Simulation summary

Calculations on a Cl atom (in BCl2; bonded to B) of reacted BCl3 (split into BCl2 (on Al and O) and Cl (on Al)) on bare amorphous Al2O3 substrate (at a coverage of 0.90/nm²) with r2SCAN ΔSCF on r2SCAN+rVV10 geometries (remark: not checked against measurements; one small patch, and a learned potential made the glass; other products may be lower) yield a core-level Cl 2p3/2 binding-energy shift (relative to Cl bonded to B in gaseous BCl3) of -1.68 eV, an initial-state part of the Cl 2p3/2 shift (relative to Cl bonded to B in gaseous BCl3) of -0.82 eV and a final-state (screening) part of the Cl 2p3/2 shift (relative to Cl bonded to B in gaseous BCl3) of -0.86 eV. With PBEsol ΔSCF on r2SCAN+rVV10 geometries, we obtain for a Cl atom (bonded to Al, and to Hf of the surface) of intact adsorbed AlMeCl2 on amorphous HfO2 bearing 6.7 OH groups per square nanometer (at a coverage of 0.84/nm²) (remark: not checked against measurements; one small patch, and a learned potential made the glass; partly dissociated, with a bond stretched by over 18%) a core-level Cl 2p3/2 binding-energy shift (relative to Cl bonded to Al in gaseous AlMeCl2) of -3.36 eV. With r2SCAN ΔSCF on r2SCAN+rVV10 geometries, we obtain for a Cl atom (in Cl3W; bonded to W) of reacted WCl5 (split into Cl3W (on Si) and 2 × Cl (on Si)) on adsorbate-free Si(100) with buckled Si-Si dimers in a p(2×2) arrangement (at a coverage of 0.85/nm²) (remark: not checked against measurements; other products may be lower; less sure, as electrons probably drifted into a level that the hole pulls down) a core-level Cl 2p3/2 binding-energy shift (relative to Cl bonded to H in gaseous HCl) of -3.49 eV and a final-state (screening) part of the Cl 2p3/2 shift (relative to Cl bonded to H in gaseous HCl) of -3.68 eV.